1. Ca3Al3N5 (P-1): DD-RSH-CAM calculated band-gap energy 4.37 eV
2. Gd<sub>6</sub>TeO<sub>12</sub> (R-3, #148): DFT-r2SCAN phonon MFP at 50% of cumulative κ<sub>L</sub> at 300 K from the Boltzmann transport equation with r2SCAN 67.1 nm, four-phonon contribution to the total scattering rate of heat-carrying phonons at 300 K (BTE, r2SCAN) 5.0 %
3. Cu2ZnSiS4 (Pmn21), (010) surface: r2SCAN+rVV10 specific surface energy 0.44 J/m2
4. Rb3Au4 (Cmcm): r2SCAN+rVV10 volume per atom 30.4 A^3/atom
5. orthorhombic CaHfO<sub>3</sub> (Pnma, #62): HSE06, on the structure from r2SCAN optical dielectric constant ε<sub>∞</sub> calculated with HSE06 3.86
6. Ni<sub>5</sub>O<sub>6</sub> (C2/m, #12): r2SCAN+U volume per atom 9.6 A^3/atom
7. Ag<sub>2</sub>AsSe<sub>3</sub> (Imm2, #44): DFT-r2SCAN calculated band-gap energy 0.00 eV
8. ZrWO<sub>4</sub> (I4<sub>1</sub>/amd, #141): r2SCAN+U wavenumber of the softest optical phonon 88 cm⁻¹
9. LaPtAg (Cmcm, #63): DFT-r2SCAN theoretical density 10.45 g/cc, energy above the convex hull of competing phases 41 meV/atom, atomisation energy per atom 4.97 eV/atom, N(E<sub>F</sub>) 0.51 per eV per atom
10. MoSn<sub>2</sub>(20-21) (P6<sub>2</sub>22, #180): r2SCAN+rVV10 specific surface energy 1.40 J/m2
11. Fe<sub>2</sub>Pd<sub>5</sub> (C2/c, #15): Meep, on r2SCAN WGP ER (λ = 248 nm) 19.8 dB, pass-axis transmittance of the wire grid at 248 nm 45 %
12. roquesite (CuInS<sub>2</sub>): r2SCAN+rVV10 calculated direct band gap 0.35 eV [measured: band gap 1.53 eV (chalcopyrite, 300 K)]
13. YTh3 (C2/m): DFT-r2SCAN net magnetization 0.00 μB/atom
14. MgCdBe2Se4 (I-42m), (103) surface: r2SCAN+rVV10 specific surface energy 0.69 J/m2
15. Ca<sub>2</sub>Zn<sub>5</sub>Ge (Cmcm, #63): DFT-r2SCAN volume per atom 19.2 A^3/atom
16. KCu2Se2 (I4/mmm): Meep, on r2SCAN+rVV10 WGP ER (λ = 365 nm) 4.1 dB, pass-axis transmittance of the wire grid at 365 nm 88 %
17. CaAs<sub>2</sub>O<sub>6</sub> (P4<sub>2</sub>/mnm, #136): DFT-r2SCAN volume per atom 10.6 A^3/atom
18. Zn2PtO4 (Imma), (101) surface: r2SCAN+rVV10 specific surface energy 1.41 J/m2
19. stannite Cu<sub>2</sub>ZnSiTe<sub>4</sub>, gap: HSE06: Meep, on r2SCAN+rVV10 with the gap of HSE06 mask's best-focus shift between two pitches 6.1 nm, dense-line contrast of the mask 95.6 %
20. Ca<sub>3</sub>MnO<sub>4</sub> (R-3m, #166): DFT-r2SCAN net magnetization 0.00 μB/atom
21. BeAl<sub>2</sub>O<sub>4</sub> (Pnma, #62): r2SCAN+rVV10 theoretical density 3.72 g/cc, energy above the convex hull of competing phases -16 meV/atom, atomisation energy per atom 6.54 eV/atom [measured: density 3.72 g/cm³ (olivine, 298 K, X-ray)]
22. CrTiSbO<sub>6</sub> (P4<sub>2</sub>nm, #102): derived from displacements and Berry phases for the dielectric response (r2SCAN+U) lowest polar transverse optical phonon frequency ω<sub>TO</sub> 189 cm⁻¹
23. Cd<sub>2</sub>MnS<sub>3</sub> (Cm, #8): DFT-r2SCAN volume per atom 24.1 A^3/atom
24. Ca<sub>2</sub>BiVO<sub>6</sub> (Cmc2<sub>1</sub>, #36): r2SCAN+U calculated band-gap energy 3.28 eV